* (100)-oriented Fr2AsOF5 surface in I4mm, 12.7 Å film: HSE06 surface energy γ 0.12 J m-2
* (11-20)-oriented TlSbTeO6 surface in P312, 10.6 Å film: HISS (remark: doubtful: it includes the strain energy of another functional's geometry) surface energy γ 0.86 J m-2
* NaCuF3 (sodium copper trifluoride) in Pnma, (001)-oriented surface, 8.1 Å film: PBEsol+U (remark: doubtful: it includes the strain energy of another functional's geometry) surface energy γ 0.39 J m-2
* (11-20)-oriented Pb4GeTe5 surface in R-3m, 8.9 Å film: PET-OMAD-S (machine-learned potential) surface energy γ 0.28 J m-2
* barium magnesium silicide (BaMg2Si2) in I4/mmm, (100)-oriented surface, 6.9 Å film: HSEsol (remark: doubtful: it includes the strain energy of another functional's geometry) surface energy γ 1.06 J m-2
* cesium gold manganese bromide (Cs2AuMnBr6) in I4/mmm, (100)-oriented surface, 3.9 Å film: r2SCAN+rVV10 (remark: doubtful: it includes the strain energy of another functional's geometry) surface energy γ 0.20 J m-2
* Nb-Mo compound Nb4Mo in I4/m, (110)-oriented surface, 15.4 Å film: SevenNet-l3i5 (machine-learned potential) surface energy γ 2.28 J m-2
* (100)-oriented PtSiS surface in Pca2_1, 8.6 Å film: HSE06 (remark: doubtful: it includes the strain energy of another functional's geometry) surface energy γ 1.32 J m-2
* (100)-oriented Mg5STe4 surface in I-4m2, 4.5 Å film: optB86b-vdW (remark: doubtful: it includes the strain energy of another functional's geometry) surface energy γ 0.43 J m-2
* W3GaAl3Ge2 in C2, (001) surface, 20.0 Å film: PBEsol surface energy γ 2.16 J m-2
* calcium scandium selenide (CaScSe2) in P4/nmm, (100)-oriented surface, 6.0 Å film: PBEsol surface energy γ 0.91 J m-2
* NbRuGe in P-6m2, (11-20) surface, 8.5 Å film: HSE12 (remark: doubtful: it includes the strain energy of another functional's geometry) surface energy γ 2.64 J m-2